{"compound": "Pt2InSb", "space_group": "Pmma", "method": "r2SCAN", "electron-phonon resistivity at 300 K [μΩ cm]": 12.2}